DFT results

Task: estimate the PBE result for ScMo2Cr (P2/m, No. 10).
Answer: shear sound speed (polycrystalline) 2.715 km/s and Debye temperature derived from elastic moduli 362.5 K

Task: estimate the HSE06@PBE result for a free-standing 2D crystal of SnGeBi4Te8 (+3.6% biaxial strain in its plane).
Answer: E_vac − E_VBM 5.4 eV

Task: estimate the GFN1-xTB (tight binding) result for a free-standing 2D crystal of ordered MoS0.5Se1.5 (+1% uniaxial strain along a shortest lattice vector) (remark: without LO-TO splitting).
Answer: highest phonon wavenumber at q = 0 (without LO–TO splitting) 354 cm⁻¹

Q: What does EAM (force field) give for TiMoCoAl (Pmmm, No. 47) (+1.5% biaxial strain in the (010) plane) (remark: doubtful: it relaxed to a cell whose proportions differ from the given one's by over 8%)?
A: The lowest ω_opt(Γ) (< 0 if imaginary) is 60.35 cm⁻¹.

Task: estimate the PBE result for YScAl2N4 (Pmm2) (-3% biaxial strain in the (001) plane).
Answer: longest N–neighbour distance in the first coordination sphere 2.357 Å and strain component in the direction normal to (001) 1.463 %

Task: estimate the MACE-MPA-0 (machine-learned potential) result for ScInN2 (P4/mmm) (+1.12% shear strain between [100] and [001]).
Answer: strain energy Es 0.575 meV per atom and shear stress 1.341 GPa

Task: estimate the r2SCAN result for Ba2CuSe3 (P-6, No. 174).
Answer: atomic volume 39 Å^3/atom

Q: What does PBE give for CrNiF4 (Cmmm, No. 65) (remark: not the ground state)?
A: The density of electronic states g(E) within roughly 0.2 eV on either side of the Fermi level is 0.578 states/eV per atom, the electron spin polarization in an energy window around EF is -50.05 % and the largest single-site spin moment (m_max) is 2.999 μB.

Q: What does PBEsol give for YAl4BN6 (P3m1, No. 156)?
A: The atomic volume is 11 Å^3/atom.

Q: What does PBE give for Mo7CrN8 (Cm, No. 8) (-1.5% biaxial strain in the (001) plane)?
A: The theoretical E_gap is 0.0 eV.

Q: What does r2SCAN give for CsKCrF5 (Cmcm, No. 63)?
A: The net magnetic moment μ is 0.4 μ_B/atom.

Task: estimate the TPSS result for MnCoS2 (R-3m, No. 166).
Answer: density of electronic states g(E) within roughly 0.2 eV on either side of the Fermi level 0.561 states/eV per atom, average Fermi velocity 4.220 10⁵ m/s, electron spin polarization in an energy window around EF -4.58 % and largest single-site spin moment (m_max) 3.936 μB

Task: estimate the TPSS result for ScAlPAs (Pmn2_1, No. 31) (remark: doubtful: it includes the strain energy of another functional's geometry).
Answer: formation energy from the elements -0.8 eV atom⁻¹

Task: estimate the WC result for rhombohedral Sb (R-3m, No. 166) (+1.5% biaxial strain in the (0001) plane).
Answer: lowest ω_opt(Γ) (< 0 if imaginary) 74.21 cm⁻¹

Q: What does PET-MAD-S 1.6+D3(BJ) (machine-learned potential) give for ordered Ta0.5Nb0.5P (P1, No. 1)?
A: The formation energy from the elements is -1.1 eV atom⁻¹.

Q: What does HSE06 give for KVH3 (Pm-3m, No. 221)?
A: The net magnetic moment μ is 0.0 μ_B/atom.

Task: estimate the PBE result for InGaAsSb (R3m, No. 160) (+1.2% biaxial strain in the (0001) plane).
Answer: strain component in the direction normal to (0001) -0.648 %

Q: What does r2SCAN+rVV10 give for gamma-GeTe (Pnma, No. 62) (-1% biaxial strain in the (001) plane)?
A: The strain energy Es is 1.594 meV per atom and the half-trace of the in-plane stress tensor (compression negative) is -0.870 GPa.

Q: What does PBEsol give for a free-standing 2D crystal of SnPtSe4?
A: The E_vac − E_VBM is 5.5 eV.

Q: What does PBE+D3(BJ) give for ordered TiS1.5Te0.5 (P3m1, No. 156)?
A: The density of electronic states g(E) within roughly 0.2 eV on either side of the Fermi level is 0.646 states/eV per atom.

Task: estimate the PBEsol result for ordered MnSe0.5Te0.5 (P-4m2, No. 115) (on the lattice of Zn2SeTe).
Answer: net magnetic moment μ 2.3 μ_B/atom

Task: estimate the PBE result for ordered SnSe0.5Te0.5 (R-3m, No. 166).
Answer: atomic volume 31 Å^3/atom

Task: estimate the PBE result for AlSn (P-6m2, No. 187) (-4.5% uniaxial strain along [0001], other dimensions held) (remark: doubtful).
Answer: strain energy Es 20.26 meV per atom

Q: What does r2SCAN give for TaAl (Cmmm) (on the lattice of WAl)?
A: The density of electronic states g(E) within roughly 0.2 eV on either side of the Fermi level is 0.419 states/eV per atom and the average Fermi velocity is 6.280 10⁵ m/s.